formula; system; method; Co-Cl bond distance to the departing ligand in the reactant complex [angstrom]; total WMBO to the leaving ligand; relaxed bond stiffness (inverse compliance) of the bond being cleaved [N/m]; q_Bader(leaving ligand) in the reactant [e]; electronic dissociation energy with fragments kept at their geometries in the reactant [kJ mol⁻¹]
gas-phase reaction CoCl2(tmeda) → CoCl(tmeda) + Cl; tmeda: tetramethylethylenediamine; PBE0-D3(BJ); 2.201; 0.48; 162; -0.70; 468